Computed values

Zr3NbGa2N2 (space group P3m1), on the lattice of Ti3NbGa2N2 by PBEsol (remark: without LO-TO splitting) -> highest zone-center phonon 663 cm-1
Sc2ZrAuCu2Al3 (space group Amm2) by PBEsol -> calculated band gap 0.00 eV
NaGaGeO4 (space group I-4) by revTPSS (remark: doubtful: it includes the strain energy of another functional's geometry) -> formation energy -1.81 eV/atom
D1a WNi4 by MEAM (force field) -> lowest optical phonon at the zone centre (negative if imaginary) 188.5 cm⁻¹